Calculated properties

- ordered In0.25Al0.75P (R3m): r2SCAN meta-GGA lattice constant a 3.947 Å, lattice constant c 38.74 Å
- LiAg3Lu4Te8 (P-3m1): PET-MAD-S 1.6 (machine-learned potential) energy of formation -1.12 eV per atom
- TaW4Mo4 (I4/mmm): EAM (force field) lowest optical phonon at the zone centre (negative if imaginary) 103.8 cm⁻¹
- ordered Cd0.5Hg0.5Se0.75Te0.25 (P1), Ga incorporated on the Hg sublattice (Ga_Hg) (next to 2 Se and 2 Te), on 1 of 8 sublattice sites: DFT (PBEsol) substitution energy -0.16 eV
- VNi12Ga3 (P4/mmm), Zn incorporated on the Ni sublattice (Zn_Ni) (site 2 of 5), 4.17% Zn-doped: DFT (PBEsol) lattice constant a 3.551 Å, lattice constant c 13.94 Å, mean distance from the doped site to its 12 nearest neighbours 2.504 Å, change in volume per atom 0.683 %
- Sb2OS2 (Cmc21), (110) surface, 14.8 Å film: HSEsol ionization potential 6.11 eV
- FrLiHgSe2 (I-4m2): HSE03 calculated smallest direct gap 1.491 eV
- LaPdGeP (P4/nmm), (100) facet, t_film = 12.5 Å: vdW-DF-cx density of states within about 0.2 eV of the Fermi level 0.521 states/eV per atom
- Ag11CuSn3Sb (Pmm2), neutral Sn monovacancy (V_Sn) (next to 12 Ag), supercell size: 32 atoms: r2SCAN+SOC density of states within about 0.4 eV of the Fermi level 0.280 states/eV per atom
- In2Al3P3S3 (Pmm2): r2SCAN meta-GGA elastic Debye temperature 332.2 K
- BeCd2SeTe2 (Imm2), (010) surface, 8.5 Å film: DFT (PBEsol) calculated smallest direct gap 1.256 eV
- Ti2Ru6B (Fm-3m): HSE06 hybrid DFT (remark: doubtful: it includes the strain energy of another functional's geometry) energy of formation -0.41 eV per atom